formula & space group & system & method & result \\
\hline
Co$_{5}$NiS$_{8}$ & I$\bar{4}$m2, No. 119 & neutral Co monovacancy (V$_{Co}$) (6-fold site), 28-site supercell & GAM & density of states within about 0.4 eV of the Fermi level 0.727 states/eV per atom \\
Cu$_{10}$Sn$_{3}$ & P6$_{3}$/m, No. 176 & Pb at the Sn position (Pb$_{Sn}$), 1 of 6 replaced & HSE & density of states within about 0.4 eV of the Fermi level 0.179 states/eV per atom \\
Ti$_{4}$VC$_{2}$N$_{3}$ & R3m, No. 160 & Sn at the Ti position (Sn$_{Ti}$) (site 1 of 4), 1 of 16 replaced & HSE & substitution energy 7.06 eV \\
Nb$_{2}$WSi$_{6}$ & C222, No. 21 & - & HSEsol & volume 13.8 Å³ per atom \\